DFT results

We ran PBEsol on Si: the Si(001) surface with 1 B, 2 P and 2 H added, and 2 Si removed, structure 16c9bf and found that its energy from the start is 0.56 eV.